Computed values

crystal, symmetry, theory, result
LaLiGeO₄, "Pbcn, orthorhombic", r2SCAN, distance to the next valence band 0.00 eV
TcCsF₅, "Imma, orthorhombic", r2SCAN, energy above hull 39 meV/atom; cohesive energy 4.31 eV/atom; density 3.86 g/cm³
Li2TlF5, Cmcm, r2SCAN, electron mass (along a) 0.75 m_e; electron mass (along c) 0.76 m_e; electron mass (along b) 1.1 m_e
Fe₃VSc₂, "P6₃/mmc, hexagonal", r2SCAN, interband ε2 (0.5 eV) 50; interband ε2 (0.75 eV) 48; interband ε2 (1 eV) 41; interband ε2 (1.25 eV) 32; interband ε2 (1.5 eV) 28; interband ε2 (2 eV) 21
Al₃PtMg₃Ge₂, "P-62m, hexagonal", r2SCAN, permittivity at 633 nm (ε1) 17; permittivity at 633 nm (ε2) 28
Ac2ZrN2S2, I4/mmm, r2SCAN, energy above hull 0.0 meV/atom; cohesive energy 6.18 eV/atom; density 7.38 g/cm³; formation energy with spin-orbit coupling -2.146 eV/atom
Co2SnP, Pmmn, r2SCAN, permittivity at 633 nm (ε1) 0.87; permittivity at 633 nm (ε2) 17
Cu₃YPb₂Ba₂O₈, "P222₁, orthorhombic", r²SCAN shifted to the HSE06 gap, calculated onset above band gap 0.02 eV; onset of direct absorption at 10 per μm 2.91 eV; direct absorption at 589 nm 1.8 per μm; efficiency of an ideal solar cell 0.5 μm thick by direct absorption 17.4 %